DFT results

- Mn8N, (111) film, about 8 Å thick, with Ni for the outermost Mn: DFT (PBEsol) DOS near E_F (about ±0.2 eV) 1.372 states/eV per atom, spin polarisation of the electronic states near the Fermi level 6.72 %, largest on-site spin moment 1.870 μ_B